First-principles data

compound, space group, case, functional, share of the density of states projected onto magnetic ions at the poorer gap edge in dynamical mean-field theory (0 if there is no gap or a wide band sets it) [%], site-averaged persistent magnetic moment μ_Fe in DMFT [μB]
Fe7Co10SnGe2, I4/mmm, "double counting: fixed, bands: r2scan, kelvin: 600", r2SCAN+DMFT at 600 K with a fixed double counting, 0.00, 2.52